Crystal	Space group	Functional	Average Bader charge of Ce [e]	Average Bader charge of Si [e]	Average Bader charge of N [e]
CeSi3N5	P212121	r²SCAN	2.04	3.19	-2.32